the gas-phase dissociative electron attachment e⁻ + Nb(O)HEt2 → Nb(O)HEt + C2H5⁻; r2SCAN-D4//ωB97X-D3(BJ) (remark: not checked against measurements); thermochemical threshold at 0 K 3.10 eV
ion-pair production in the gas phase (e + MoCl5(OH) → MoCl5⁺ + OH⁻ + e); CCSD(T)//ωB97X-D3(BJ) (remark: not checked against measurements; some of this molecule's thresholds have a large triples correction); thermochemical threshold at 0 K 9.42 eV
loss of H⁻ from MgH(NiPr2) on gas-phase electron attachment to leave neutral Mg(NiPr2); ωB97M-V//ωB97X-D3(BJ) (remark: not checked against measurements); thermochemical threshold at 0 K 2.39 eV
gas-phase dissociative electron attachment e⁻ + TePhCl → TePh + Cl⁻; r2SCAN-D4//ωB97X-D3(BJ) (remark: not checked against measurements); thermochemical threshold at 0 K -1.01 eV
e⁻ + TiCl3(N,N'-dimethylacetamidinate) → TiCl3⁺ + N,N'-dimethylacetamidinate + 2 e⁻ in the gas phase, Me-amd: N,N'-dimethylacetamidinato; ωB97M-V//ωB97X-D3(BJ) (remark: not checked against measurements); thermochemical threshold at 0 K 12.53 eV
gas-phase dissociative ionization e⁻ + HfH(NMe2)2 → HfH(NMe2)⁺ + NMe2 + 2 e⁻; CCSD(T)//ωB97X-D3(BJ) (remark: not checked against measurements); thermochemical threshold at 0 K 10.39 eV
gas-phase ion-pair formation e⁻ + PtHMe(cod) → PtH(cod)⁺ + CH3⁻ + e⁻, cod: 1,5-cyclooctadiene; PBE0-D3(BJ)//ωB97X-D3(BJ) (remark: not checked against measurements); thermochemical threshold at 0 K 9.16 eV
electron-induced heterolytic dissociation Cr(CO)5(NH3) → Cr(CO)5⁻ + NH3⁺ in the gas phase; ωB97M-V//ωB97X-D3(BJ) (remark: not checked against measurements); thermochemical threshold at 0 K 9.37 eV
gas-phase dissociative ionization e⁻ + Si(NMe2)4 → Si(NMe2)3 + NMe2⁺ (rearranged) + 2 e⁻; r2SCAN-D4//ωB97X-D3(BJ) (remark: not checked against measurements); thermochemical threshold at 0 K 9.80 eV
the gas-phase dissociative ionization e⁻ + As(SMe)3 → As(SMe)2 + SMe⁺ (rearranged) + 2 e⁻; B2GP-PLYP-D3(BJ)//ωB97X-D3(BJ) (remark: not checked against measurements); thermochemical threshold at 0 K 10.36 eV
the gas-phase dissociative ionization e⁻ + HiPr-fmd → iPr-fmd⁺ (rearranged) + H + 2 e⁻, parent molecule: N,N'-diisopropylformamidine; CCSD(T)//ωB97X-D3(BJ); thermochemical threshold at 0 K 9.72 eV
gas-phase ion-pair formation e⁻ + Ru(CO)2(tBu-dad) → Ru(CO)2⁺ + tBu-dad⁻ + e⁻, tBu-dad: 1,4-di-tert-butyl-1,4-diazabutadiene; ωB97M-V//ωB97X-D3(BJ) (remark: not checked against measurements; far from the other functionals; a ground state's spin is unsure); thermochemical threshold at 0 K 9.80 eV
gas-phase dissociative electron attachment e⁻ + LaCl2(OtBu) → LaCl(OtBu)⁻ + Cl; r2SCAN-D4//ωB97X-D3(BJ) (remark: not checked against measurements); thermochemical threshold at 0 K 4.40 eV
gas-phase EI fragmentation OsF5 + e⁻ → [OsF4]⁺ + F + 2e⁻; CCSD(T)//ωB97X-D3(BJ) (remark: not checked against measurements; a ground state's spin is unsure); thermochemical threshold at 0 K 14.37 eV
the gas-phase ion-pair formation e⁻ + PtCl2(cod) → PtCl2⁻ + cod⁺ + e⁻, cod: 1,5-cyclooctadiene; B2GP-PLYP-D3(BJ)//ωB97X-D3(BJ) (remark: not checked against measurements); thermochemical threshold at 0 K 8.72 eV
gas-phase ion-pair formation e⁻ + Hf(SiH3)(NMe2)3 → Hf(NMe2)3⁺ + SiH3⁻ + e⁻; PBE0-D3(BJ)//ωB97X-D3(BJ) (remark: not checked against measurements); thermochemical threshold at 0 K 6.99 eV
the gas-phase ion-pair formation e⁻ + Zr(tBu)(OMe)3 → Zr(OMe)3⁺ + tBu⁻ + e⁻; PBE0-D3(BJ)//ωB97X-D3(BJ) (remark: not checked against measurements); thermochemical threshold at 0 K 8.58 eV
gas-phase dissociative ionization e⁻ + W(C2Me2)(CO)5 → W(C2Me2)(CO)4 + CO⁺ + 2 e⁻, C2Me2: 2-butyne; PBE0-D3(BJ)//ωB97X-D3(BJ) (remark: not checked against measurements); thermochemical threshold at 0 K 14.84 eV
gas-phase dissociative ionization e⁻ + SbH(iPr)2 → Sb(iPr)2 + H⁺ + 2 e⁻; r2SCAN-D4//ωB97X-D3(BJ) (remark: not checked against measurements); thermochemical threshold at 0 K 16.36 eV
gas-phase dissociative electron attachment e⁻ + SiMe3(hfac) → SiMe3⁻ + hfac, hfac: hexafluoroacetylacetonato; B2GP-PLYP-D3(BJ)//ωB97X-D3(BJ) (remark: not checked against measurements); thermochemical threshold at 0 K 3.98 eV
gas-phase ion-pair formation e⁻ + Co(vtms)(CO)2(NO) → Co(vtms)(CO)2⁺ + NO⁻ + e⁻, vtms: vinyltrimethylsilane; B2GP-PLYP-D3(BJ)//ωB97X-D3(BJ) (remark: not checked against measurements); thermochemical threshold at 0 K 7.77 eV
gas-phase dissociative ionization e⁻ + AlH(NMe2)2 → AlH(NMe2) + NMe2⁺ (rearranged) + 2 e⁻; PBE0-D3(BJ)//ωB97X-D3(BJ) (remark: not checked against measurements); thermochemical threshold at 0 K 9.57 eV
gas-phase ion-pair formation e⁻ + Mn(OH)(hfac) → Mn(hfac)⁺ + OH⁻ + e⁻, hfac: hexafluoroacetylacetonato; PBE0-D3(BJ)//ωB97X-D3(BJ) (remark: not checked against measurements); thermochemical threshold at 0 K 9.71 eV
gas-phase ion-pair formation e⁻ + YCl2(OtBu) → YCl(OtBu)⁺ + Cl⁻ + e⁻; r2SCAN-D4//ωB97X-D3(BJ) (remark: not checked against measurements); thermochemical threshold at 0 K 7.51 eV
the gas-phase ion-pair formation e⁻ + MgCp(OSiMe3) → MgCp⁺ + OSiMe3⁻ + e⁻; PBE0-D3(BJ)//ωB97X-D3(BJ) (remark: not checked against measurements); thermochemical threshold at 0 K 8.63 eV
the gas-phase dissociative electron attachment e⁻ + NbCl4(OSiMe3) → NbCl3(OSiMe3) + Cl⁻; PBE0-D3(BJ)//ωB97X-D3(BJ) (remark: not checked against measurements); thermochemical threshold at 0 K -0.31 eV
gas-phase dissociative ionization e⁻ + SnMe3(NHMe) → SnMe2(NHMe) + CH3⁺ + 2 e⁻; CCSD(T)//ωB97X-D3(BJ) (remark: not checked against measurements); thermochemical threshold at 0 K 12.68 eV
gas-phase dissociative ionization e⁻ + HfCp(NMe2)2 → HfCp(NMe2) + NMe2⁺ (rearranged) + 2 e⁻; PBE0-D3(BJ)//ωB97X-D3(BJ) (remark: not checked against measurements); thermochemical threshold at 0 K 9.78 eV
gas-phase dissociative ionization e⁻ + CuCl(thf) → Cu(thf) + Cl⁺ + 2 e⁻, thf: tetrahydrofuran; CCSD(T)//ωB97X-D3(BJ) (remark: not checked against measurements); thermochemical threshold at 0 K 17.88 eV
gas-phase dissociative ionization e⁻ + SnMe3(NiPr2) → SnMe2(NiPr2)⁺ + CH3 + 2 e⁻; ωB97M-V//ωB97X-D3(BJ) (remark: not checked against measurements); thermochemical threshold at 0 K 8.67 eV
gas-phase dissociative electron attachment e⁻ + CoH(cod) → CoH⁻ + cod, cod: 1,5-cyclooctadiene; B2GP-PLYP-D3(BJ)//ωB97X-D3(BJ) (remark: not checked against measurements; a ground state's spin is unsure; spin-contaminated; an electronic state is unsure); thermochemical threshold at 0 K 0.98 eV
gas-phase dissociative ionization e⁻ + AsMe2(SiMe3) → AsMe2⁺ + SiMe3 + 2 e⁻; ωB97M-V//ωB97X-D3(BJ) (remark: not checked against measurements); thermochemical threshold at 0 K 10.64 eV